* YbFeNiGe2 [I-4m2]: r2SCAN meta-GGA electrons per atom (filled shells, Ni 3d) 8.9, band centre from the Fermi level (filled shells, Ni 3d) -1.98 eV, electrons per atom (filled shells, Ge 4s) 1.3, band centre from the Fermi level (filled shells, Ge 4s) -9.27 eV, electrons per atom (filled shells, Ge 4p) 3.1, band centre from the Fermi level (filled shells, Ge 4p) -3.36 eV
* ZrTi2NiPd3As4 [Pm]: r2SCAN meta-GGA electrons per atom (filled shells, Zr 4d) 3.1, band centre from the Fermi level (filled shells, Zr 4d) -3.06 eV, electrons per atom (filled shells, Ti 3d) 2.9, band centre from the Fermi level (filled shells, Ti 3d) -2.21 eV, electrons per atom (filled shells, Ni 3d) 8.9, band centre from the Fermi level (filled shells, Ni 3d) -2.10 eV
* Cs2LaPu3O12 [C2/m]: r2SCAN+U electrons per atom (filled shells, Pu 6d) 1.6, band centre from the valence band top (filled shells, Pu 6d) -3.49 eV, electrons per atom (filled shells, Pu 5f) 4.7, band centre from the valence band top (filled shells, Pu 5f) -1.97 eV, electrons per atom (filled shells, O 2p) 4.5, band centre from the valence band top (filled shells, O 2p) -2.44 eV
* Sr2IrGa7 [P-4m2]: r2SCAN meta-GGA electrons per atom (filled shells, Ir 5d) 8.2, band centre from the Fermi level (filled shells, Ir 5d) -2.27 eV, electrons per atom (filled shells, Ga 4s) 1.1, band centre from the Fermi level (filled shells, Ga 4s) -6.75 eV, electrons per atom (filled shells, Ga 4p) 2.3, band centre from the Fermi level (filled shells, Ga 4p) -3.36 eV
* Fr2NaTlF6 [Fm-3m]: r2SCAN meta-GGA electrons per atom (filled shells, Tl 6s) 0.7, band centre from the valence band top (filled shells, Tl 6s) -4.13 eV, electrons per atom (filled shells, Tl 6p) 0.6, band centre from the valence band top (filled shells, Tl 6p) -2.36 eV, electrons per atom (filled shells, F 2p) 5.7, band centre from the valence band top (filled shells, F 2p) -0.81 eV
* Tl5IF8 [I-4]: r2SCAN meta-GGA electrons per atom (filled shells, F 2p) 5.5, band centre from the valence band top (filled shells, F 2p) -3.44 eV
* LaMg2Zn2Sn2 [R-3m]: r2SCAN meta-GGA electrons per atom (filled shells, Sn 5s) 1.6, band centre from the Fermi level (filled shells, Sn 5s) -8.11 eV, electrons per atom (filled shells, Sn 5p) 3.7, band centre from the Fermi level (filled shells, Sn 5p) -3.11 eV
* In3Sn [P4/mmm]: r2SCAN meta-GGA electrons per atom (filled shells, In 5s) 1.4, band centre from the Fermi level (filled shells, In 5s) -4.43 eV, electrons per atom (filled shells, In 5p) 1.7, band centre from the Fermi level (filled shells, In 5p) -3.83 eV, electrons per atom (filled shells, Sn 5s) 1.6, band centre from the Fermi level (filled shells, Sn 5s) -6.49 eV
* Zr4NiGe [I422]: r2SCAN meta-GGA electrons per atom (filled shells, Zr 4d) 3.1, band centre from the Fermi level (filled shells, Zr 4d) -1.50 eV, electrons per atom (filled shells, Ni 3d) 8.8, band centre from the Fermi level (filled shells, Ni 3d) -2.19 eV, electrons per atom (filled shells, Ge 4s) 1.3, band centre from the Fermi level (filled shells, Ge 4s) -9.07 eV
* Ba3CrN4 [Pbca]: r2SCAN meta-GGA electrons per atom (filled shells, Ba 5p) 5.9, band centre from the valence band top (filled shells, Ba 5p) -11.96 eV, electrons per atom (filled shells, Cr 3d) 4.4, band centre from the valence band top (filled shells, Cr 3d) -2.84 eV, electrons per atom (filled shells, N 2p) 4.4, band centre from the valence band top (filled shells, N 2p) -1.65 eV
* Lu2ZnO4 [C2/m]: r2SCAN meta-GGA electrons per atom (filled shells, Lu 5d) 1.2, band centre from the valence band top (filled shells, Lu 5d) -2.85 eV, electrons per atom (filled shells, Lu 4f) 14, band centre from the valence band top (filled shells, Lu 4f) -1.74 eV, electrons per atom (filled shells, Zn 3d) 9.9, band centre from the valence band top (filled shells, Zn 3d) -5.19 eV
* KCa2PuO6 [R3]: r2SCAN+U electrons per atom (filled shells, K 3p) 6.0, band centre from the valence band top (filled shells, K 3p) -11.26 eV, electrons per atom (filled shells, Pu 6d) 1.7, band centre from the valence band top (filled shells, Pu 6d) -2.92 eV, electrons per atom (filled shells, Pu 5f) 4.7, band centre from the valence band top (filled shells, Pu 5f) -1.62 eV
* ZnIn6Ga3 [P21/c]: r2SCAN meta-GGA electrons per atom (filled shells, Ga 4s) 1.2, band centre from the Fermi level (filled shells, Ga 4s) -5.85 eV, electrons per atom (filled shells, Ga 4p) 2.1, band centre from the Fermi level (filled shells, Ga 4p) -3.46 eV
* C6H6I2N2O [P-1]: r2SCAN+rVV10 electrons per atom (filled shells, N 2p) 3.8, band centre from the valence band top (filled shells, N 2p) -5.44 eV, electrons per atom (filled shells, I 5p) 5.0, band centre from the valence band top (filled shells, I 5p) -1.30 eV
* cubic langbeinite Rb2Cd2(SO4)3: r2SCAN meta-GGA electrons per atom (filled shells, Rb 4p) 6.0, band centre from the valence band top (filled shells, Rb 4p) -8.33 eV, electrons per atom (filled shells, Cd 4d) 10, band centre from the valence band top (filled shells, Cd 4d) -5.79 eV, electrons per atom (filled shells, S 3p) 1.2, band centre from the valence band top (filled shells, S 3p) -5.85 eV
* Rb3YU2Te6 [C2/m]: r2SCAN+rVV10 electrons per atom (filled shells, Te 5s) 1.7, band centre from the valence band top (filled shells, Te 5s) -11.12 eV, electrons per atom (filled shells, Te 5p) 4.7, band centre from the valence band top (filled shells, Te 5p) -2.77 eV
* Hf4FeBi2 [I4/mcm]: r2SCAN meta-GGA electrons per atom (filled shells, Bi 6p) 3.6, band centre from the Fermi level (filled shells, Bi 6p) -3.15 eV
* La3Cr2AmV2O12 [P2]: r2SCAN+U electrons per atom (filled shells, Am 6d) 1.0, band centre from the valence band top (filled shells, Am 6d) -4.90 eV, electrons per atom (filled shells, Am 5f) 6.3, band centre from the valence band top (filled shells, Am 5f) -1.02 eV, electrons per atom (filled shells, V 3d) 3.1, band centre from the valence band top (filled shells, V 3d) -2.69 eV
* Mg4Al3 [P63/m]: r2SCAN meta-GGA electrons per atom (filled shells, Al 3p) 2.8, band centre from the Fermi level (filled shells, Al 3p) -3.28 eV
* RbLiSb2Cl8 [P-1]: r2SCAN+rVV10 electrons per atom (filled shells, Rb 4p) 6.0, band centre from the valence band top (filled shells, Rb 4p) -9.01 eV, electrons per atom (filled shells, Sb 5s) 1.9, band centre from the valence band top (filled shells, Sb 5s) -7.13 eV, electrons per atom (filled shells, Sb 5p) 2.0, electrons per atom (filled shells, Cl 3p) 5.5
* Ba2NdMoO6 [P-1]: r2SCAN+U electrons per atom (filled shells, Ba 5p) 5.9, band centre from the valence band top (filled shells, Ba 5p) -12.40 eV, electrons per atom (filled shells, Nd 5d) 1.3, band centre from the valence band top (filled shells, Nd 5d) -3.79 eV, electrons per atom (filled shells, Mo 4d) 3.4, band centre from the valence band top (filled shells, Mo 4d) -4.77 eV
* Cs2ZnZr2F12·6H2O [P21/c]: r2SCAN meta-GGA electrons per atom (filled shells, O 2p) 5.1, band centre from the valence band top (filled shells, O 2p) -3.32 eV, electrons per atom (filled shells, H 1s) 0.3, band centre from the valence band top (filled shells, H 1s) -6.39 eV, electrons per atom (filled shells, F 2p) 5.6, band centre from the valence band top (filled shells, F 2p) -2.37 eV
* TlGa3I8 [C2/m]: r2SCAN+rVV10 electrons per atom (filled shells, Tl 6s) 2.0, band centre from the valence band top (filled shells, Tl 6s) -4.53 eV, electrons per atom (filled shells, Tl 6p) 0.8, electrons per atom (filled shells, Ga 4s) 1.4, band centre from the valence band top (filled shells, Ga 4s) -5.43 eV, electrons per atom (filled shells, Ga 4p) 1.5
* Zr2Rh3Pd3 [Pmmm]: r2SCAN meta-GGA electrons per atom (filled shells, Zr 4d) 2.9, band centre from the Fermi level (filled shells, Zr 4d) -2.90 eV, electrons per atom (filled shells, Rh 4d) 8.3, band centre from the Fermi level (filled shells, Rh 4d) -2.37 eV, electrons per atom (filled shells, Pd 4d) 9.2, band centre from the Fermi level (filled shells, Pd 4d) -3.30 eV